Task: estimate the LAK on r²SCAN geometries result for an O atom (bonded to 2 In and 2 Ga; 3.16 Å from the defect) at an O vacancy holding one H (charge -1; as H on metal; the missing O was bonded to 1 In, 1 Ga and 2 Zn; nearest metals Ga at 1.7 Å, Zn at 2.0 Å, Zn at 2.4 Å, In at 3.1 Å and Ga at 3.2 Å) in amorphous InGaZnO4 (remark: such values missed their lab check; a learned potential made the glass; it may ionize in a larger cell; metals trap two of the electrons, and in HSE06 such forms are almost never as stable as charge +1).
Answer: quadrupole coupling C_Q of ¹⁷O 2.69 MHz